{"compound": "MnZn2O3", "space_group": "Cmc21", "method": "HSE06+D3", "maximum local magnetic moment [Bohr magnetons]": 4.03, "saturation magnetization [T]": 0.00, "energy advantage of parallel spin alignment over the best alternative arrangement [meV per magnetic atom]": -43}
{"compound": "AlCrMoB2", "space_group": "Cmcm", "method": "r2SCAN meta-GGA", "maximum local magnetic moment [Bohr magnetons]": 1.46, "saturation magnetization [T]": 0.00, "magnitude of the spin polarisation of the Fermi-level density of states [%]": 0.00, "energy advantage of parallel spin alignment over the best alternative arrangement [meV per magnetic atom]": -77.9}
{"compound": "Mn9CoZn2N12", "space_group": "P-3m1", "method": "r2SCAN meta-GGA", "maximum local magnetic moment [Bohr magnetons]": 3.26, "saturation magnetization [T]": 0.58, "magnitude of the spin polarisation of the Fermi-level density of states [%]": 16, "energy advantage of parallel spin alignment over the best alternative arrangement [meV per magnetic atom]": -89}
{"compound": "GeVO4", "space_group": "I41md", "method": "r2SCAN+U", "maximum local magnetic moment [Bohr magnetons]": 0.82, "saturation magnetization [T]": 0.00, "energy advantage of parallel spin alignment over the best alternative arrangement [meV per magnetic atom]": -2}
{"compound": "NiMg3O4", "space_group": "Pm-3m", "method": "r2SCAN+U", "maximum local magnetic moment [Bohr magnetons]": 1.65, "saturation magnetization [T]": 0.00, "energy advantage of parallel spin alignment over the best alternative arrangement [meV per magnetic atom]": -138}
{"compound": "MnNiZn", "space_group": "Cmcm", "method": "r2SCAN meta-GGA", "maximum local magnetic moment [Bohr magnetons]": 3.65, "saturation magnetization [T]": 0.00, "magnitude of the spin polarisation of the Fermi-level density of states [%]": 0.00, "energy advantage of parallel spin alignment over the best alternative arrangement [meV per magnetic atom]": -38}
{"compound": "IrNiO3", "space_group": "R-3", "method": "r2SCAN meta-GGA", "maximum local magnetic moment [Bohr magnetons]": 1.47, "saturation magnetization [T]": 0.23, "magnitude of the spin polarisation of the Fermi-level density of states [%]": 100, "energy advantage of parallel spin alignment over the best alternative arrangement [meV per magnetic atom]": 56}
{"compound": "Sc2OS", "space_group": "P-3m1", "method": "r2SCAN meta-GGA", "remark": "the magnetic order is undecided", "maximum local magnetic moment [Bohr magnetons]": 0.36, "saturation magnetization [T]": 0.14, "magnitude of the spin polarisation of the Fermi-level density of states [%]": 65, "energy advantage of parallel spin alignment over the best alternative arrangement [meV per magnetic atom]": 0.0}